Simulation summary

formula  space group  functional  elastic constant C44 [GPa]  elastic constant C55 [GPa]  elastic constant C66 [GPa]
ZnMg5  No. 51  DFT (r2SCAN)  15.9  26.4  16.6